Simulation summary

| Crystal | Symmetry | Theory | Electrons per atom (filled shells, La 5d) | Electrons per atom (filled shells, La 4f) | Band centre from the Fermi level (filled shells, La 4f) [eV] | Electrons per atom (filled shells, Se 4p) | Band centre from the Fermi level (filled shells, Se 4p) [eV] | Electrons per atom (filled shells, S 3p) |
|---|---|---|---|---|---|---|---|---|
| ordered LaSe0.25S0.75 | No. 65 | r2SCAN+rVV10 | 2.1 | 0.2 | -2.42 | 4.4 | -4.34 | 4.5 |